Calculated properties

Crystal	Symmetry	Case	Theory	Remark	Result
(11-20) rhombohedral HfTa2NbC4 surface	R3m	6.3 Å film	HISS	doubtful: it includes the strain energy of another functional's geometry	surface energy 3.83 J/m2
SrGeF6	R-3m	-	GGA-PBEsol	-	elastic Debye temperature 318.2 K
tetragonal TaNbRu6	I4/mmm	tantalum-site lead (Pb_Ta), 1 in 4	r²SCAN	-	substitution energy 3.01 eV
tetragonal Co2HfSi2	I4/mmm	hafnium-site bismuth (Bi_Hf), 1 in 5	PET-OMAD-S (machine-learned potential)	-	substitution energy 4.21 eV
tetragonal Sc2Pd2Sn	P4/mbm	-	MS0	-	density of states within about 0.4 eV of the Fermi level 0.507 states/eV per atom
rhombohedral Th2S2SeH2	R-3m	free-standing 2D crystal, 3 layers	r2SCAN+D3(BJ)	-	height between the outermost atoms 27.73 Å; mean spacing of the layers 10.23 Å
ZnSiO3	R3m	(11-20) surface, 6.3 Å film	GGA-PBEsol	-	surface energy -0.20 J/m2
monoclinic Tl5F3Br2	C2/m	bromine-site sulfur (S_Br), 16.7% S	rMS-RPBEl	-	net spin moment of the cell 0.999 μB; largest spin moment on one atom 0.298 μB
trigonal HfSnSSe3	P3m1	neutral missing selenium atom (v_Se) (site 1 of 6), 36-atom cell, from the pure elements	PET-OMat-S+D3(BJ) (machine-learned potential)	-	formation energy 1.34 eV
triclinic Mn5Fe	P1	-	HSE06	-	calculated band gap 0.00 eV
SrCrF5	C2/c	neutral F vacancy (site 1 of 3), 28-atom cell	r²SCAN	-	mean outward shift of the defect site's first shell of neighbours -0.017 Å; largest shift of a host atom 0.179 Å
orthorhombic CoPt5	Cmmm	-	MEAM (force field)	-	volume 14.6 Å³/atom